Relaxed structures from a DFT study of the etch step CF4(g) → CF3 (on 1 Ni) + F (on 3 Ni) (CF4 breaking its C-F bond) on bare Ni(111)

They can include metastable forms and reference structures, such as a clean host or a free molecule. Learned potentials proposed many of the starting structures, and made any amorphous part.

A slab (CF4Ni64, net moment 50.6 μB), relaxed in r2SCAN+rVV10 with the first 32 atoms held:
69
Lattice="9.8011 0 0 -4.9006 8.488 0 0 0 22.5" pbc="T T F"
Ni 0 1.415 6
Ni 2.45 1.415 6
Ni 4.901 1.415 6
Ni 7.351 1.415 6
Ni -1.225 3.537 6
Ni 1.225 3.537 6
Ni 3.675 3.537 6
Ni 6.126 3.537 6
Ni -2.45 5.659 6
Ni 0 5.659 6
Ni 2.45 5.659 6
Ni 4.901 5.659 6
Ni -3.675 7.781 6
Ni -1.225 7.781 6
Ni 1.225 7.781 6
Ni 3.675 7.781 6
Ni 1.225 0.707 8.001
Ni 3.675 0.707 8.001
Ni 6.126 0.707 8.001
Ni 8.576 0.707 8.001
Ni 0 2.829 8.001
Ni 2.45 2.829 8.001
Ni 4.901 2.829 8.001
Ni 7.351 2.829 8.001
Ni -1.225 4.951 8.001
Ni 1.225 4.951 8.001
Ni 3.675 4.951 8.001
Ni 6.126 4.951 8.001
Ni -2.45 7.073 8.001
Ni 0 7.073 8.001
Ni 2.45 7.073 8.001
Ni 4.901 7.073 8.001
Ni -1.22 2.118 9.993
Ni 1.232 2.117 9.993
Ni 3.682 2.118 9.995
Ni 6.132 2.118 9.992
Ni -2.444 4.24 9.993
Ni 0.006 4.24 9.994
Ni 2.457 4.241 9.995
Ni 4.906 4.24 9.993
Ni -3.669 6.363 9.993
Ni -1.218 6.362 9.994
Ni 1.231 6.363 9.993
Ni 3.682 6.363 9.992
Ni -4.894 8.485 9.993
Ni -2.445 8.485 9.994
Ni 0.007 8.484 9.994
Ni 2.457 8.485 9.992
Ni 0.008 1.411 11.979
Ni 2.459 1.41 11.978
Ni 4.909 1.41 11.978
Ni 7.36 1.411 11.979
Ni -1.217 3.528 11.974
Ni 1.235 3.53 11.976
Ni 3.683 3.532 11.979
Ni 6.134 3.53 11.977
Ni -2.445 5.653 11.976
Ni 0.011 5.653 11.979
Ni 2.461 5.654 11.976
Ni 4.909 5.655 11.977
Ni -3.668 7.775 11.977
Ni -1.216 7.778 11.979
Ni 1.234 7.778 11.976
Ni 3.684 7.776 11.978
F -0.041 5.549 15.022
F -2.197 5.434 15.18
F -1.209 7.358 15.244
C -1.116 6.083 15.588
F -1.012 5.987 16.902

A slab (CF4Ni64, net moment 50.6 μB), relaxed in r2SCAN+rVV10 with the first 32 atoms held:
69
Lattice="9.8011 0 0 -4.9006 8.488 0 0 0 22.5" pbc="T T F"
Ni 0 1.415 6
Ni 2.45 1.415 6
Ni 4.901 1.415 6
Ni 7.351 1.415 6
Ni -1.225 3.537 6
Ni 1.225 3.537 6
Ni 3.675 3.537 6
Ni 6.126 3.537 6
Ni -2.45 5.659 6
Ni 0 5.659 6
Ni 2.45 5.659 6
Ni 4.901 5.659 6
Ni -3.675 7.781 6
Ni -1.225 7.781 6
Ni 1.225 7.781 6
Ni 3.675 7.781 6
Ni 1.225 0.707 8.001
Ni 3.675 0.707 8.001
Ni 6.126 0.707 8.001
Ni 8.576 0.707 8.001
Ni 0 2.829 8.001
Ni 2.45 2.829 8.001
Ni 4.901 2.829 8.001
Ni 7.351 2.829 8.001
Ni -1.225 4.951 8.001
Ni 1.225 4.951 8.001
Ni 3.675 4.951 8.001
Ni 6.126 4.951 8.001
Ni -2.45 7.073 8.001
Ni 0 7.073 8.001
Ni 2.45 7.073 8.001
Ni 4.901 7.073 8.001
Ni -1.219 2.118 9.993
Ni 1.232 2.118 9.993
Ni 3.682 2.118 9.994
Ni 6.132 2.118 9.994
Ni -2.445 4.241 9.993
Ni 0.007 4.241 9.994
Ni 2.457 4.24 9.994
Ni 4.907 4.241 9.993
Ni -3.669 6.363 9.993
Ni -1.219 6.363 9.993
Ni 1.233 6.363 9.992
Ni 3.683 6.363 9.993
Ni -4.894 8.484 9.993
Ni -2.444 8.485 9.993
Ni 0.007 8.484 9.993
Ni 2.458 8.484 9.993
Ni 0.008 1.41 11.977
Ni 2.458 1.41 11.978
Ni 4.908 1.409 11.98
Ni 7.359 1.41 11.978
Ni -1.218 3.532 11.975
Ni 1.234 3.532 11.978
Ni 3.684 3.532 11.979
Ni 6.133 3.531 11.976
Ni -2.443 5.655 11.977
Ni 0.01 5.657 11.976
Ni 2.461 5.655 11.976
Ni 4.91 5.654 11.978
Ni -3.666 7.775 11.98
Ni -1.217 7.778 11.977
Ni 1.235 7.778 11.976
Ni 3.684 7.777 11.978
F -1.504 4.317 15.127
F 0.095 5.774 15.053
F 0.557 3.67 15.264
C -0.3 4.626 15.588
F -0.351 4.748 16.903

A slab (CF4Ni64, net moment 50.6 μB), relaxed in r2SCAN+rVV10 with the first 32 atoms held:
69
Lattice="9.8011 0 0 -4.9006 8.488 0 0 0 22.5" pbc="T T F"
Ni 0 1.415 6
Ni 2.45 1.415 6
Ni 4.901 1.415 6
Ni 7.351 1.415 6
Ni -1.225 3.537 6
Ni 1.225 3.537 6
Ni 3.675 3.537 6
Ni 6.126 3.537 6
Ni -2.45 5.659 6
Ni 0 5.659 6
Ni 2.45 5.659 6
Ni 4.901 5.659 6
Ni -3.675 7.781 6
Ni -1.225 7.781 6
Ni 1.225 7.781 6
Ni 3.675 7.781 6
Ni 1.225 0.707 8.001
Ni 3.675 0.707 8.001
Ni 6.126 0.707 8.001
Ni 8.576 0.707 8.001
Ni 0 2.829 8.001
Ni 2.45 2.829 8.001
Ni 4.901 2.829 8.001
Ni 7.351 2.829 8.001
Ni -1.225 4.951 8.001
Ni 1.225 4.951 8.001
Ni 3.675 4.951 8.001
Ni 6.126 4.951 8.001
Ni -2.45 7.073 8.001
Ni 0 7.073 8.001
Ni 2.45 7.073 8.001
Ni 4.901 7.073 8.001
Ni -1.219 2.118 9.994
Ni 1.231 2.118 9.993
Ni 3.682 2.119 9.993
Ni 6.132 2.118 9.994
Ni -2.444 4.24 9.994
Ni 0.006 4.24 9.994
Ni 2.457 4.24 9.993
Ni 4.907 4.24 9.994
Ni -3.669 6.363 9.994
Ni -1.219 6.363 9.993
Ni 1.232 6.362 9.992
Ni 3.682 6.363 9.993
Ni -4.894 8.485 9.993
Ni -2.445 8.485 9.993
Ni 0.006 8.485 9.993
Ni 2.457 8.485 9.993
Ni 0.008 1.411 11.978
Ni 2.458 1.41 11.978
Ni 4.907 1.411 11.978
Ni 7.358 1.41 11.978
Ni -1.218 3.532 11.979
Ni 1.233 3.532 11.978
Ni 3.683 3.532 11.978
Ni 6.133 3.532 11.978
Ni -2.443 5.654 11.978
Ni 0.006 5.653 11.975
Ni 2.46 5.653 11.975
Ni 4.909 5.655 11.978
Ni -3.668 7.776 11.978
Ni -1.218 7.777 11.977
Ni 1.233 7.778 11.975
Ni 3.683 7.776 11.978
F 0.939 6.522 14.967
C 0.859 6.41 16.289
F 1.259 5.202 16.65
F -0.394 6.595 16.668
F 1.633 7.322 16.852
